First-principles data

Ti8PbSi3N4 (space group R-3m) by DFT-PBEsol (remark: doubtful: the cell and its end members may not have kept one structure) -> energy of mixing from Ti2PbN and Ti2SiN in the R-3m structure 33.78 meV/atom